DFT results

formula & case & method & remark & initial-state Ga 1s binding energy relative to the average for gallium in the defect-free film [eV] & Ga 1s binding energy shift in the initial-state approximation, relative to the same atom without the defect [eV] \\
\hline
amorphous InGaZnO4 of low density (5.53 g/cm³) & Ga atom (bonded to 4 O; to 5 O without the defect; 2.34 Å from the defect) at an O vacancy (charge 0; the missing O was bonded to 1 In, 2 Ga and 1 Zn; nearest metals Zn at 1.5 Å, Ga at 1.7 Å, Ga at 2.3 Å, In at 2.4 Å and Ga at 3.7 Å) & DFT-r2SCAN & not checked against measurements; a learned potential made the glass; with the core hole its sign may differ & 0.07 & 0.23 \\